First-principles data

| Formula | Space group | Method | Result |
|---|---|---|---|
| hafnium tantalum aluminum carbide Hf2Ta2AlC3 | P63/mmc | DFT (r2SCAN) | second-order elastic constant C11 446 GPa; second-order elastic constant C12 104 GPa; second-order elastic constant C13 120 GPa; second-order elastic constant C33 395 GPa; second-order elastic constant C44 173 GPa |
| cerium rhodium silicide Ce2Rh15Si7 | Pm-3m | DFT (r2SCAN) | second-order elastic constant C11 300 GPa; second-order elastic constant C12 183 GPa; second-order elastic constant C44 70.6 GPa |
| Mn2Al3 intermetallic | P4132 | DFT (r2SCAN) | second-order elastic constant C11 151 GPa; second-order elastic constant C12 50.6 GPa; second-order elastic constant C44 70.4 GPa |
| BaSrMgSbAs | Cmc21 | r2SCAN+rVV10 | second-order elastic constant C44 15.3 GPa; second-order elastic constant C55 32.3 GPa; second-order elastic constant C66 25.5 GPa |